Simulation summary

Crystal & Case & Method & Remark & Standard Gibbs energy change at 25 °C [kJ/mol] \\
\hline
aqueous conversion of [VOF2(OH)(H2O)]⁻ (trigonal bipyramidal, doublet) to [VOF2(OH)(H2O)2]⁻ (octahedral, doublet) & equation balanced using liquid H2O & ωB97M-V/SMD//B3LYP-D4 with 12 explicit outer waters and a learned potential's vibrations & not checked against measurements; unsure by about 10 kJ/mol & 24.0 \\
the aqueous conversion of [Cd(C2O4)(H2O)4] (octahedral, singlet, ligand bound by 2 carboxyl O) to [Cd(C2O4)(H2O)5] (pentagonal bipyramidal, singlet, ligand bound by 2 carboxyl O) & balanced by liquid water; ligand, in any protonation state: oxalate & PBE0-D3(BJ)/SMD//B3LYP-D4 with no outer waters & not checked against measurements & 8.7 \\
aqueous conversion of [TiCl2(H2O)4]⁺ (octahedral, doublet) to [TiCl2(H2O)5]⁺ (pentagonal bipyramidal, doublet) & equation balanced using liquid H2O & ωB97M-V/SMD//B3LYP-D4 with no outer waters & not checked against measurements & 31.3 \\
aqueous conversion of [CeF4(H2O)4] (dodecahedral, singlet) to [CeF4(H2O)2] (octahedral, singlet) & equation balanced using liquid H2O & ωB97M-V/SMD//B3LYP-D4 with no outer waters & not checked against measurements & -8.4 \\
aqueous conversion of [In(C6H5O2)(H2O)5]²⁺ (octahedral, singlet, ligand bound by 1 phenolic O, protonated at phenolic O) to [In(C6H5O2)(H2O)4]²⁺ (octahedral, singlet, ligand bound by 1 phenolic O and 1 phenolic OH, protonated at coordinated phenolic O) & balanced by liquid water; ligand, in any protonation state: catecholate & ωB97M-V/SMD//B3LYP-D4 with 12 explicit outer waters and a learned potential's vibrations & not checked against measurements; unsure by about 10 kJ/mol & 2.0 \\
aqueous conversion of [Sn(C2H8NO)(OH)(H2O)3]²⁺ (roughly square pyramidal, singlet, ligand bound by 1 alcohol OH, protonated at amine N and coordinated alcohol O) to [Sn(C2H8NO)(OH)(H2O)2]²⁺ (seesaw, singlet, ligand bound by 1 alcohol OH, protonated at amine N and coordinated alcohol O) & balanced by liquid water; ligand, in any protonation state: ethanolamine & ωB97M-V/SMD//B3LYP-D4 with no outer waters & not checked against measurements & -0.7 \\
aqueous conversion of [WO3(H2SiO4)]²⁻ (distorted trigonal bipyramidal, singlet, ligand bound by 2 O, protonated at O ×2) to [WO3(H3SiO4)(OH)]²⁻ (trigonal bipyramidal, singlet, ligand bound by 1 O, protonated at O ×3) & balanced by liquid water; ligand, in any protonation state: silicate & LC-ωPBE-D3(BJ)/SMD//B3LYP-D4 with no outer waters & not checked against measurements & 6.3 \\
aqueous conversion of [Sb(HPO4)(OH)2(H2O)]⁻ (seesaw, singlet, ligand bound by 1 phosphoryl O, protonated at phosphoryl O) to [Sb(H2PO4)(OH)3]⁻ (seesaw, singlet, ligand bound by 1 phosphoryl O, protonated at phosphoryl O ×2) & balanced by liquid water; ligand, in any protonation state: phosphate & ωB97M-V/SMD//B3LYP-D4 with 12 explicit outer waters and a learned potential's vibrations & not checked against measurements; unsure by about 10 kJ/mol & 9.0 \\
the aqueous conversion of [Sb(C3H2O4)(OH)(H2O)] (seesaw, singlet, ligand bound by 2 carboxyl O) to [Sb(C3H2O4)(OH)] (trigonal pyramidal, singlet, ligand bound by 2 carboxyl O) & balanced by liquid water; ligand, in any protonation state: malonate & r²SCAN-D4/SMD//B3LYP-D4 with no outer waters & not checked against measurements & 5.2 \\
aqueous conversion of [TaO(C4H5O4)(OH)2(H2O)2] (distorted octahedral, singlet, ligand bound by 1 carboxyl O, protonated at carboxyl O) to [Ta(C4H5O4)(OH)4] (octahedral, singlet, ligand bound by 2 carboxyl O, protonated at carboxyl O) & balanced by liquid water; ligand, in any protonation state: succinate & LC-ωPBE-D3(BJ)/SMD//B3LYP-D4 with no outer waters & not checked against measurements & 0.4 \\
the aqueous conversion of [WO2(C2H4NO2)(OH)(H2O)] (distorted octahedral, singlet, ligand bound by 1 amine N and 1 carboxyl O) to [WO2(C2H5NO2)(OH)2] (trigonal bipyramidal, singlet, ligand bound by 1 carboxyl O, protonated at amine N) & balanced by liquid water; ligand, in any protonation state: glycinate & PBE0-D3(BJ)/SMD//B3LYP-D4 with no outer waters & not checked against measurements & -3.8 \\
aqueous conversion of [CuBr(H2O)3] (distorted tetrahedral, singlet) to [CuBr(H2O)] (linear, singlet) & equation balanced using liquid H2O & ωB97M-V/SMD//B3LYP-D4 with no outer waters & not checked against measurements & -15.2 \\
the aqueous conversion of [MnCl4(H2O)2]⁻ (octahedral, quintet) to [MnCl4(H2O)]⁻ (square pyramidal, quintet) & balanced by liquid water & r²SCAN-D4/SMD//B3LYP-D4 with no outer waters & not checked against measurements & -2.9 \\
aqueous conversion of [WO2(C2HO4)(C2H2O4)(OH)(H2O)] (distorted octahedral, singlet, ligand bound by 2 carboxyl O, protonated at carboxyl O ×3) to [WO2(C2HO4)2(H2O)] (octahedral, singlet, ligand bound by 3 carboxyl O, protonated at carboxyl O ×2) & balanced by liquid water; ligand, in any protonation state: oxalate & LC-ωPBE-D3(BJ)/SMD//B3LYP-D4 with no outer waters & not checked against measurements & -9.3 \\
aqueous conversion of [Ge(OH)(H2O)3]⁺ (seesaw, singlet) to [Ge(OH)(H2O)2]⁺ (trigonal pyramidal, singlet) & equation balanced using liquid H2O & LC-ωPBE-D3(BJ)/SMD//B3LYP-D4 with no outer waters & not checked against measurements & -12.3 \\
the aqueous conversion of [TiF3(OH)2]⁻ (trigonal bipyramidal, singlet) to [TiF3(OH)2(H2O)]⁻ (octahedral, singlet) & balanced by liquid water & ωB97M-V/SMD//B3LYP-D4 with 12 explicit outer waters and a learned potential's vibrations & not checked against measurements; unsure by about 10 kJ/mol & 0.0 \\